## intermetallic TiAgCuAl9 (P4mm, #99), cadmium at the aluminum position (Cd(Al)) (next to 8 Al, 2 Cu and 2 Ti), 1 in 36
TM results
remark: doubtful: it includes the strain energy of another functional's geometry
substitution energy: 0.51 eV

## intermetallic TiNbVIr (F-43m, #216)
r2SCAN results
energy of formation: -0.51 eV/atom

## ordered Mo0.5W0.5Au2 (Amm2, #38)
r2SCAN results
density: 17.66 g/cm³
mean distance to the nearest neighbour: 2.754 Å
mean distance from Mo to its 12 nearest neighbours: 2.862 Å
mean distance from W to its 12 nearest neighbours: 2.859 Å

## ordered Ta0.5Nb0.5N (P321, #150), neutral nitrogen vacancy (V(N)) (next to 3 Nb and 2 Ta), 36-atom cell, from the pure elements
r2SCAN+rVV10 results
defect formation energy: 3.73 eV

## intermetallic Ru5PdGa6 (C2/m, #12), cadmium at the gallium position (Cd(Ga)) (next to 6 Ga, 1 Pd and 7 Ru), 1 in 12
optPBE-vdW results
density of states within about 0.4 eV of the Fermi level: 0.716 states/eV per atom

## Ag2SiTe3 (Cc)
r2SCAN results
calculated widest gap near the Fermi level: 0.592 eV
calculated gap between filled and empty levels: 0.592 eV

## intermetallic Hf2Zn3In (Fmmm, #69), neutral hafnium vacancy (V(Hf)) (next to 2 Hf, 2 In and 10 Zn), 36-atom cell, from the pure elements
N12 results
remark: doubtful: it includes the strain energy of another functional's geometry
defect formation energy: 2.58 eV

## tantalum molybdenum selenide TaMoSe4 (Pm, #6), nanosheet, 1 layer
r2SCAN+D3(BJ) results
mean distance to the nearest neighbour: 2.552 Å
height between the outermost atoms: 3.328 Å
lattice constant a: 3.393 Å
lattice constant b: 5.881 Å

## Mo2RuCu (P4mm), (110) surface, 9.0 Å film
HISS results
remark: doubtful: it includes the strain energy of another functional's geometry
surface energy: 2.30 J/m2

## hexagonal Sb2Te (P-3m1, #164), beryllium at the antimony position (Be(Sb)) (site 1 of 3), 1 in 24
HSEsol results
density of states within about 0.4 eV of the Fermi level: 0.123 states/eV per atom

## strontium gold phosphide SrAuP (P-6m2, #187)
r2SCAN results
lattice constant a: 4.303 Å
lattice constant c: 4.350 Å

## Cr (Pm-3n), Y substituting for Cr (12-fold site), 1 in 32
AM05 results
density of states within about 0.4 eV of the Fermi level: 1.000 states/eV per atom